Simulation summary

| formula | symmetry | case | functional | highest spin magnetic moment among all atomic sites [μ_B] |
|---|---|---|---|---|
| CaMnSb2 | P4/nmm | +1.5% biaxial strain in the (001) plane | Hartree-Fock | 4.723 |